Q: What does BEEF-vdW give for Bi2S [P-3m1] (compare: mixture) (remark: relaxed again to a c axis 7% longer than its try's)?
A: The energy of formation ΔE_f at the BEEF-vdW level is -0.173 eV/atom, the σ(ΔE_f) over the BEEF-vdW ensemble is 0.059 eV/atom, the spread of ΔE = E − E(competing-phase mixture) is 19 meV atom⁻¹ and the fraction of the ensemble in which it is lower in energy than the mixture of competing phases is 2 %.